{"formula": "reaction Ni(acac)* + H* → Ni* + Hacac* on Ni/Si-terminated NiSi(010) (axes b < a < c)", "case": "Hacac: acetylacetone (enol), acac: acetylacetonate", "xc": "optB88-vdW//rev-vdW-DF2", "remark": "this method puts whole depositions too far uphill", "reaction energy for separately adsorbed reactants and products [eV]": -0.31}
{"formula": "a-Si3N4 with 4.3 NH2/nm² and 4.3 NH/nm²", "case": "etch step (*N)SiF3 + HF(g) + H2O(g) → *NH + H2O(g) + SiF4(g) (HF breaking the last Si-N back bond, with H2O as the proton's relay; once the site has reacted with 2 HF), Si site with initial Si-F bond lengths of 1.57, 1.58 and 1.59 Å and Si-N of 1.68 Å, cleavage of the 1.68 Å bond, 1.16 nm² surface cell", "xc": "rev-vdW-DF2//r2SCAN+rVV10", "remark": "not checked against measurements; its edge-sharing tetrahedra may be unusually reactive; one patch of a glass that a learned potential made; one site of one small amorphous model; the reference surface relaxed to a lower form; the surface is metastable, as it has a lower form", "net energy change from isolated reactants to isolated products [eV]": -0.80}
{"formula": "bare Cu(111) facet", "case": "reaction Ti(NMe2)3* → Ti(NMe2)2* + NMe2* (further dissociation; following Ti(NMe2)4 → Ti(NMe2)3* + NMe2*; the grafted Ti is bonded to three Cu of the surface), 0.88 nm² slab cell", "xc": "RPBE//r2SCAN+rVV10", "remark": "not checked against measurements", "ΔrE [eV]": 2.02}
{"formula": "reaction Ta(NH3)Cp2* → Ta(NH3)(Cp)* + (Cp)* on N-terminated ε-TaN(10-11)", "xc": "RPBE//rev-vdW-DF2", "remark": "this method puts whole depositions too far uphill", "reaction energy for separately adsorbed reactants and products [eV]": -0.86}
{"formula": "amorphous SiO2 with an areal OH density of 4.1 groups/nm²", "case": "reaction O-H* + O-SiI3* → (O)2SiI2* + HI (later ligand exchange; following O-H* + SiI4 → O-SiI3* + HI; the grafted Si is bonded to one O of the surface), 1.45 nm² slab cell", "xc": "ωB97M-V//r2SCAN+rVV10", "remark": "not checked against measurements; one patch of a glass that a learned potential made", "reaction energy to the separated products [eV]": 0.33, "surface reaction energy excluding product desorption [eV]": -0.01, "E_des (product) [eV]": 0.34}
{"formula": "reaction Al(N(CH3)2)(dmap)* → Al(dmap)* + N(CH3)2* on Al-terminated NiAl(100)", "case": "dmap: 1-dimethylamino-2-propoxide", "xc": "RPBE//rev-vdW-DF2", "remark": "this method puts whole depositions too far uphill", "reaction energy for separately adsorbed reactants and products [eV]": -0.37}
{"formula": "non-crystalline La2Hf2O7", "case": "reaction La-O + HF → La-F + H-O of one molecule with one La-O bond, minimum encountered when sampling such bonds", "xc": "r2SCAN on r2SCAN+rVV10 geometries", "remark": "the same calculation in r2SCAN+rVV10 missed its lab check on reaction energies; a learned potential made the glass; the search is unsure in glasses with a metal", "net reaction energy E_rxn (reference: molecule in vacuum and empty glass matrix, negative values favorable) [eV]": -2.08}
{"formula": "reaction Al(N(CH3)2)2(acac)* → Al(N(CH3)2)2* + acac* on Al/Cu-terminated θ-CuAl2(101)", "case": "acac: acetylacetonate", "xc": "rev-vdW-DF2", "remark": "this method puts whole depositions too far uphill", "reaction energy for separately adsorbed reactants and products [eV]": 0.45}
{"formula": "F-covered Ru(10-10) (1.1 F atoms per nm² on the terrace)", "case": "etch step *RuF4 + *F → RuF5(g) (the Ru is an adatom, and takes F from the terrace), lateral cell area of 0.92 nm²", "xc": "r2SCAN+rVV10", "remark": "not checked against measurements; its electronic state is in doubt; other bonds change too; r2SCAN+rVV10's magnetism here may be an artefact; the open-shell product is less sure", "reaction energy to the separated products [eV]": 6.43, "reaction energy of the product desorption step [eV]": 6.40}
{"formula": "slab of Ge(111) whose top-layer atoms are each capped with one H", "case": "etch step (*Ge)GeF3 + HF(g) + HF(g) → *GeH + GeF4(g) + HF(g) (HF breaking the last Ge-Ge back bond, with a second HF as the proton's relay; once the site has reacted with 2 HF), periodic slab with a lateral area of 1.25 nm²", "xc": "RPBE//r2SCAN+rVV10", "remark": "not checked against measurements; may include the relief of strain in an etched pit; other bonds change too; the product probably lies well above its usual form", "net energy change from isolated reactants to isolated products [eV]": 0.74}
{"formula": "NH2* → NH* + H* on the Sc/Si-terminated ScSi(010) surface (lattice constants c < a < b)", "xc": "RPBE//rev-vdW-DF2", "remark": "not checked against measurements", "reaction energy for separately adsorbed reactants and products [eV]": 0.70}
{"formula": "reaction Zr(CH3NCH2)* → Zr* + CH3NCH2* on Al-terminated D023-ZrAl3(110)", "xc": "r2SCAN+rVV10//rev-vdW-DF2", "remark": "this method puts whole depositions too far uphill", "reaction energy for separately adsorbed reactants and products [eV]": 0.77}